Task: estimate the r2SCAN+rVV10 result for H2 adsorbed on NiAl(110) (clean surface) (slab cell with a surface area of 0.92 nm²).
Answer: shortest H–Ni distance between the molecule and the surface (H in the molecule, Ni in the surface) 1.59 Å, max. intramolecular H-H elongation (adsorbed vs. gas phase) 18 % and net molecular charge in the adsorbed state (Bader partitioning) -0.07 e